According to r²SCAN, HfMnSi (space group No. 129) has a magnetic moment per atom of 0.00 Bohr magnetons per atom.
At the r2SCAN+U level, BaLa3Cr3TiO12 (space group No. 13) shows a nearest-neighbour Ti–O distance of 1.93 angstrom, a nearest-neighbour Cr–O distance of 1.96 angstrom, a nearest-neighbour La–O distance of 2.46 angstrom and a nearest-neighbour Ba–O distance of 2.64 angstrom.
According to r²SCAN, UAmS3 (space group No. 62) has a DOS at the Fermi level (SOC included) of 0.79 per eV per atom.
At the r2SCAN+rVV10 level, CsDyZnS3 (space group No. 63) shows an electron effective mass along the a axis of 0.29 m_e, a me*[001] of 1.4 m_e and an effective electron mass in the b direction of 1.8 m_e.
According to HSE06, C13H14Cl2N2Pb (space group P21/m) has a calculated minimum direct band gap of 4.17 eV, a calculated band-gap energy (incl. SOC) of 3.96 eV and a calculated smallest same-k valence-to-conduction gap with SOC of 4.09 eV.
According to r2SCAN+U+rVV10, Tl2CrUCl8 (space group P-1) has a magnetic moment per atom of 0.50 Bohr magnetons per atom.
At the r2SCAN+rVV10 level, BaLaCuSe3 (space group Cmcm) shows a C11 of 98.8 GPa, a C12 of 34.8 GPa, a C13 of 21.4 GPa, a C22 of 61.6 GPa, a C23 of 31.5 GPa and a C33 of 92.0 GPa.
At the r²SCAN level, Ca8AgGa2 (space group No. 12) shows a bulk modulus K of 26 GPa.
According to r2SCAN + SOC, ZnIn2Te2S2 (space group No. 5) has a magnitude of the valence-band spin splitting of 9 meV, a k-linear spin-splitting coefficient of the valence band of 0.19 eV Å, a SOC-induced conduction-band spin splitting of 6 meV and a conduction-band spin-splitting coefficient α of 0.31 eV Å.
According to r2SCAN+U+rVV10, Cs4MnGe3Br12 (space group Im-3m) has a cell volume per atom of 32.7 Å^3/atom.
According to r2SCAN+rVV10, BaAuBi (space group No. 187) (remark: metallic, and in good metals electrons carry most of the heat) has a bulk modulus divided by modulus of rigidity of 2.03, a longitudinal elastic wave velocity (vl) of 2.91 km s⁻¹, a transverse sound velocity of 1.59 km s⁻¹, a Debye velocity of 1.77 km s⁻¹, a θ_Debye of 165 K and a κph,min of 0.33 W/mK.
At the r2SCAN+rVV10 level, TlPdH2F8 (space group No. 2) shows a magnetic moment per atom of 0.00 Bohr magnetons per atom.
According to r²SCAN, Hf6NbRh5 (space group No. 71) has a bare conduction-electron plasma energy Ep of 3.82 eV, a minimum unscreened ħω_p over polarizations of 3.33 eV, an energy of the lowest plasmon mode of 12.72 eV, a localized surface plasmon resonance quality factor −ε1/ε2 at 633 nm of 0.21, an absorptance averaged over the solar spectrum in the opaque limit of 39 % and a luminous transmittance of a 10 nm thick film of 25 %.
At the r²SCAN level, Ba2Ca3Rh2 (space group C2/m) shows a Re εr at 633 nm wavelength of -0.29 and an imaginary permittivity ε″ at 633 nm of 16.
According to r²SCAN, Cs2NpTa3O12 (space group No. 166) has a calculated minimum direct band gap of 0.89 eV and a calculated band-gap energy (incl. SOC) of 0.76 eV.
According to r2SCAN+rVV10 shifted to the HSE06 gap, C14H10BrN3 (space group No. 9) has a calculated onset energy in excess of the band gap Eg of 0.01 eV, an E_onset (direct absorption, α = 10/μm) of 2.57 eV, a direct absorption coefficient at 589 nm of 0.00 per μm and an ideal solar cell efficiency for a 0.5 μm thick absorber with direct absorption only of 9.8 %.